Calculated properties

Task: estimate the the study of a defect in DD-RSH-CAM (with r²SCAN+rVV10's lattice and size correction) result for interstitial Zn in wurtzite MgSe (space group P63mc).
Answer: donor ionisation energy EC − ED calculated with DD-RSH-CAM 1.55 eV and DD-RSH-CAM energy separation between the deepest defect level and the nearer of the VBM and CBM 2.06 eV

Q: What does the study of a defect in DD-RSH-CAM (with r²SCAN+rVV10's lattice and size correction) give for a Te self-interstitial (Te_i) in Ag2CdSnTe3S (space group Cm, No. 8)?
A: The donor ionisation energy EC − ED calculated with DD-RSH-CAM is 0.82 eV and the DD-RSH-CAM energy separation between the deepest defect level and the nearer of the VBM and CBM is 0.10 eV.

Task: estimate the the study of a defect in DD-RSH-CAM (with r²SCAN+rVV10's lattice and size correction) result for a Zn self-interstitial (Zn_i) in ordered Mg0.75Zn0.25Se (space group P-43m, No. 215).
Answer: donor ionisation energy EC − ED calculated with DD-RSH-CAM 0.93 eV and DD-RSH-CAM energy separation between the deepest defect level and the nearer of the VBM and CBM 0.93 eV

Q: What does the study of a defect in DD-RSH-CAM (with r²SCAN+rVV10's lattice and size correction) give for interstitial Ni in InSeS (space group P21/c)?
A: The donor ionisation energy EC − ED calculated with DD-RSH-CAM is 2.19 eV and the DD-RSH-CAM energy separation between the deepest defect level and the nearer of the VBM and CBM is 0.29 eV.

Task: estimate the a hydrogen-like model (on r²SCAN+rVV10's band mass) result for an In self-interstitial (In_i) in epsilon-InSe (space group P-6m2, No. 187) (remark: a hydrogen-like estimate).
Answer: donor ionisation energy EC − ED calculated with DD-RSH-CAM 0.02 eV

Q: What does the study of a defect in DD-RSH-CAM (with r²SCAN+rVV10's lattice and size correction) give for the Hg interstitial (Hg_i) in ordered Cd0.75Zn0.25Se (space group P-43m, No. 215)?
A: The donor ionisation energy EC − ED calculated with DD-RSH-CAM is 0.73 eV and the DD-RSH-CAM energy separation between the deepest defect level and the nearer of the VBM and CBM is 0.79 eV.

Q: What does the study of a defect in DD-RSH-CAM (with r²SCAN's lattice and size correction) give for a N substitutional on O (N_O) in rutile SnO2?
A: The donor ionisation energy EC − ED calculated with DD-RSH-CAM is 3.87 eV, the defect acceptor ionization energy EA − EV from DD-RSH-CAM is 3.74 eV and the DD-RSH-CAM energy separation between the deepest defect level and the nearer of the VBM and CBM is 0.41 eV.

Task: estimate the the study of a defect in DD-RSH-CAM (with r²SCAN+rVV10's lattice and size correction) result for a Cd vacancy (V_Cd) in HgCd2Se3 (space group Cc, No. 9).
Answer: donor ionisation energy EC − ED calculated with DD-RSH-CAM 0.66 eV, defect acceptor ionization energy EA − EV from DD-RSH-CAM 0.81 eV and DD-RSH-CAM energy separation between the deepest defect level and the nearer of the VBM and CBM 0.61 eV

Task: estimate the the study of a defect in DD-RSH-CAM (with r²SCAN's lattice and size correction) result for the O interstitial (O_i) in ordered ZnSe0.75S0.25 (space group P-43m, No. 215).
Answer: donor ionisation energy EC − ED calculated with DD-RSH-CAM 2.63 eV, defect acceptor ionization energy EA − EV from DD-RSH-CAM 2.22 eV and DD-RSH-CAM energy separation between the deepest defect level and the nearer of the VBM and CBM 1.02 eV

Q: What does the study of a defect in DD-RSH-CAM (with r²SCAN+rVV10's lattice and size correction) give for interstitial I in Ba2AsS3I (space group Pnma)?
A: The donor ionisation energy EC − ED calculated with DD-RSH-CAM is 2.86 eV, the defect acceptor ionization energy EA − EV from DD-RSH-CAM is 1.75 eV and the DD-RSH-CAM energy separation between the deepest defect level and the nearer of the VBM and CBM is 1.75 eV.

Task: estimate the the study of a defect in DD-RSH-CAM (in r²SCAN+rVV10's lattice) result for the Cu interstitial (Cu_i) in GeAsSe (space group Pnna, No. 52).
Answer: donor ionisation energy EC − ED calculated with DD-RSH-CAM 0.32 eV, defect acceptor ionization energy EA − EV from DD-RSH-CAM 2.24 eV and DD-RSH-CAM energy separation between the deepest defect level and the nearer of the VBM and CBM 0.32 eV

Q: What does the study of a defect in DD-RSH-CAM (with r²SCAN's lattice and size correction) give for K on Ba's site in Ba3Mo2O9 (space group R-3c)?
A: The donor ionisation energy EC − ED calculated with DD-RSH-CAM is 4.00 eV, the defect acceptor ionization energy EA − EV from DD-RSH-CAM is 2.11 eV and the DD-RSH-CAM energy separation between the deepest defect level and the nearer of the VBM and CBM is 2.11 eV.

Q: What does the study of a defect in DD-RSH-CAM (with r²SCAN+rVV10's lattice and size correction) give for the In interstitial (In_i) in AgZnGaTe3 (space group Cm, No. 8)?
A: The donor ionisation energy EC − ED calculated with DD-RSH-CAM is 0.19 eV, the defect acceptor ionization energy EA − EV from DD-RSH-CAM is 1.10 eV and the DD-RSH-CAM energy separation between the deepest defect level and the nearer of the VBM and CBM is 0.19 eV.

Q: What does the study of a defect in DD-RSH-CAM (with r²SCAN+rVV10's lattice and size correction) give for the Cu interstitial (Cu_i) in SnBrCl (space group Pnma, No. 62)?
A: The donor ionisation energy EC − ED calculated with DD-RSH-CAM is 0.90 eV, the defect acceptor ionization energy EA − EV from DD-RSH-CAM is 3.03 eV and the DD-RSH-CAM energy separation between the deepest defect level and the nearer of the VBM and CBM is 1.47 eV.

Q: What does the study of a defect in DD-RSH-CAM (in r²SCAN+rVV10's lattice) give for the Cl interstitial (Cl_i) in Pb2Ti3O8 (space group C2/m, No. 12)?
A: The donor ionisation energy EC − ED calculated with DD-RSH-CAM is 2.37 eV, the defect acceptor ionization energy EA − EV from DD-RSH-CAM is 1.48 eV and the DD-RSH-CAM energy separation between the deepest defect level and the nearer of the VBM and CBM is 1.48 eV.

Task: estimate the the study of a defect in DD-RSH-CAM (with r²SCAN's lattice and size correction) result for Mg on Al's site in CaAl2O4 (space group P21/c).
Answer: donor ionisation energy EC − ED calculated with DD-RSH-CAM 5.91 eV, defect acceptor ionization energy EA − EV from DD-RSH-CAM 3.08 eV and DD-RSH-CAM energy separation between the deepest defect level and the nearer of the VBM and CBM 3.08 eV

Q: What does the study of a defect in DD-RSH-CAM (with r²SCAN's lattice and size correction) give for Ga on Ge's site in Zn2Ge3O8 (space group P4332)?
A: The donor ionisation energy EC − ED calculated with DD-RSH-CAM is 4.77 eV, the defect acceptor ionization energy EA − EV from DD-RSH-CAM is 2.56 eV and the DD-RSH-CAM energy separation between the deepest defect level and the nearer of the VBM and CBM is 2.56 eV.

Task: estimate the a hydrogen-like model (on r²SCAN+rVV10's band mass) result for the H interstitial (H_i) in WZ InAs (remark: a hydrogen-like estimate).
Answer: donor ionisation energy EC − ED calculated with DD-RSH-CAM 0.00 eV and DD-RSH-CAM energy separation between the deepest defect level and the nearer of the VBM and CBM 0.00 eV

Task: estimate the the study of a defect in DD-RSH-CAM (with r²SCAN's lattice and size correction) result for the N interstitial (N_i) in 4H-SiC.
Answer: donor ionisation energy EC − ED calculated with DD-RSH-CAM 2.28 eV, defect acceptor ionization energy EA − EV from DD-RSH-CAM 2.31 eV and DD-RSH-CAM energy separation between the deepest defect level and the nearer of the VBM and CBM 1.08 eV

Task: estimate the the study of a defect in DD-RSH-CAM (with r²SCAN's lattice and size correction) result for an Ag substitutional on Zn (Ag_Zn) in ZnO.
Answer: donor ionisation energy EC − ED calculated with DD-RSH-CAM 2.67 eV, defect acceptor ionization energy EA − EV from DD-RSH-CAM 2.04 eV and DD-RSH-CAM energy separation between the deepest defect level and the nearer of the VBM and CBM 1.88 eV

Q: What does a hydrogen-like model (on r²SCAN+rVV10's band mass) give for the Y interstitial (Y_i) in BiOS (space group I4/mmm, No. 139) (remark: a hydrogen-like estimate)?
A: The donor ionisation energy EC − ED calculated with DD-RSH-CAM is 0.00 eV.

Q: What does the study of a defect in DD-RSH-CAM (with r²SCAN's lattice and size correction) give for the P interstitial (P_i) in ordered Mg0.75Zn0.25O (space group Cm, No. 8)?
A: The donor ionisation energy EC − ED calculated with DD-RSH-CAM is 2.06 eV, the defect acceptor ionization energy EA − EV from DD-RSH-CAM is 4.62 eV and the DD-RSH-CAM energy separation between the deepest defect level and the nearer of the VBM and CBM is 3.14 eV.

Task: estimate the the study of a defect in DD-RSH-CAM (in r²SCAN+rVV10's lattice) result for the F interstitial (F_i) in β-GaSe.
Answer: donor ionisation energy EC − ED calculated with DD-RSH-CAM 1.12 eV, defect acceptor ionization energy EA − EV from DD-RSH-CAM 1.07 eV and DD-RSH-CAM energy separation between the deepest defect level and the nearer of the VBM and CBM 1.07 eV

Task: estimate the the study of a defect in DD-RSH-CAM (on r²SCAN+rVV10's structures) result for the Be interstitial (Be_i) in ordered AlSb0.5As0.5 (space group P-4m2, No. 115).
Answer: donor ionisation energy EC − ED calculated with DD-RSH-CAM 0.22 eV and DD-RSH-CAM energy separation between the deepest defect level and the nearer of the VBM and CBM 0.28 eV